Calculated properties

GGA-PBE gives Zr4S3SeTe4 (space group P3m1) a density of states within about 0.4 eV of the Fermi level of 0.230 states/eV per atom.